| formula | symmetry | system | functional | remark | result |
|---|---|---|---|---|---|
| amorphous GaZnO_x (Ga/Zn = 1/1) | - | O atom (neighbours Ga at 1.82 Å (which has 4 O), Ga at 1.90 Å (3 O), Zn at 1.96 Å (4 O); 3.5 Å from the defect) at an O vacancy (charge 0; the missing O was bonded to 3 Ga; nearest metals Ga at 1.5 Å, Ga at 1.9 Å, Ga at 2.1 Å, Zn at 3.2 Å and Zn at 3.6 Å), smeared by 1 eV, energy axis anchored to the peak position measured for ZnO | LAK with a full core hole on r2SCAN geometries | not checked against measurements; a learned potential made the glass; includes a lasting rearrangement of the glass | O K-edge XANES peak cross-section (only peak) 1.17 Mb |
| a-HfO2 (6.7 OH/nm²) | - | band of the antisymmetric Hf-O stretch of OH bonded to two Hf (mixed with the bend of OH bonded to two Hf; symmetric Hf-O stretch of OH bonded to two Hf; 2 modes per cell) at the reacting site after the step O-H* + O-HfCl3* → (O)2HfCl2* + HCl (earlier: HfCl4 binds at O-H and loses Cl as HCl), computational cell 1.2 nm² in area | r2SCAN+rVV10 | such values missed their lab check in r2SCAN+rVV10; one small patch, and a learned potential made the glass; the product may have lower forms; less sure, as it couples to atoms that were held | harmonic frequency ω of the band's lowest-frequency mode 491 cm-1; max. harmonic freq. in the band 524 cm-1 |
| wurtzite AlN | P63mc | Sc on Al's site next to a vacancy of N, charge 0, spin 1/2, about Cs symmetry, nucleus: Sc with 4 N at 2.08 to 2.88 Å, part of the defect and with the most spin | DD-PBE0 on HSE06 geometries | transition-metal guests' couplings missed their lab check; the orbital term is left out, and may be large | isotropic ⁴⁵Sc hyperfine coupling constant A_iso 12.0 MHz; axial anisotropic part b of the scandium-45 hyperfine tensor (A∥ = a + 2b) 28.3 MHz |
| cleavage of the Sn–O bond by aqueous HF2⁻ in the Sn(OH)3-OSn(OH)3 cluster model of SnO2 | - | 3 additional explicit waters, etchant concentration 1 mol/L, via initial coordination of the entering group to the metal | LC-ωPBE-D3(BJ)/SMD//B3LYP-D4 | this method missed its lab check; includes the metal's uptake of water; the metal may hold too few waters; forms with a further bridge, which can be much lower, were left out | ΔG(separated reactants → product complex) at 25 °C -127.0 kJ mol⁻¹ |